formula; symmetry; system; method; remark; smallest-magnitude principal value of the ¹³C hyperfine tensor [MHz]; middle principal component of the carbon-13 HFC tensor (ordered by magnitude) [MHz]; ¹³C hyperfine principal value Azz (largest in magnitude) [MHz]; core spin-polarisation contribution to the ¹³C Fermi contact term [MHz]
4H-SiC; -; complex of B at the Si position and S at the C position, 4H polytype, charge 0, spin 1/2, on the hexagonal site of C and the hexagonal site of Si, about Cs symmetry, nucleus: C with 4 Si at 1.89 Å, 3.57 Å from the atom with the most spin, mean of 2 alike; HSE; "the cell is far too small for this state; sensitive to the k-mesh"; 31.8; 32.3; 32.6; 1.06
C; Fd-3m; Se on a lattice site, charge +1, spin 1/2, about Cs symmetry, nucleus: C with 4 C at 1.54 to 1.57 Å, 2.95 Å from the atom with the most spin, mean of 2 alike; HSE; -; 36.7; 37.2; 39.8; 0.12